According to HSE06, rhombohedral Sr3Ag2 (R-3, #148) has a density of states N(E) averaged over approximately EF ± 0.4 eV of 0.628 states/eV per atom.